Calculated properties

## YPdAl6 in No. 123
r2SCAN meta-GGA results
optical absorption per unit volume of a small spherical particle in water between 400 and 700 nm: 11 μm²/μm³
optical absorption per unit volume of a small spherical particle in water between 700 and 1350 nm: 4.0 μm²/μm³